| crystal | space group | case | functional | cell parameter a [Å] | unit cell dimension b [Å] | unit-cell edge length c [Å] | doped-site bond distance d_avg, averaged over the 6 nearest neighbours [Å] | relative change in volume per atom [%] |
|---|---|---|---|---|---|---|---|---|
| monoclinic Na2LaBiTe4 | P2/m, #10 | Zr_La, sublattice concentration 1/4 | r²SCAN | 7.861 | 4.522 | 7.954 | 2.999 | -1.890 |